Computed values

* rock-salt TiN (Fm-3m), +0.75% biaxial strain in the (001) plane: PBE+D3(BJ)-ATM lowest Γ-point phonon frequency excluding acoustic modes (imaginary reported as negative) 507.0 1/cm
* MnPt2Co9 (P-3m1): SevenNet-l3i5 (machine-learned potential) lowest Γ-point phonon frequency excluding acoustic modes (imaginary reported as negative) 43.03 1/cm
* Mg2HgS2Se (P3m1): MACE-MPA-0 (machine-learned potential) lowest Γ-point phonon frequency excluding acoustic modes (imaginary reported as negative) 31.05 1/cm
* Ni2SiAl (P4/mmm): MACE-MPA-0 (machine-learned potential) lowest Γ-point phonon frequency excluding acoustic modes (imaginary reported as negative) 119.5 1/cm